Q: What does r2SCAN give for Sc3SiSe2 (C2/c)?
A: The elongation of the equilibrium shape is 1.02, the flatness of the equilibrium shape is 1, the mean surface energy of the equilibrium shape is 0.67 J/m², the formation energy of a 5 nm particle is -1.417 eV per atom and the sphericity of the equilibrium shape is 0.81.

Task: estimate the HSE06 result for tetragonal ordered CdTe₀.₅Se₀.₅ (I4̄2d, #122).
Answer: formation energy -0.67 eV per atom

Task: estimate the r2SCAN+rVV10 result for the (101̄2) trigonal CaCrTeO₆ surface (P3̄1c, #163).
Answer: semilocal electron affinity 5.56 eV and semilocal ionisation energy 6.41 eV

Q: What does r2SCAN give for an isolated Fe solute atom in orthorhombic Nb₂B₃ (Cmcm, #63)?
A: The heat of solution of Fe is 0.57 eV, the heat of solution of Fe at saturation is 0.71 eV and the change of volume by one atom of Fe is -4.2 Å³.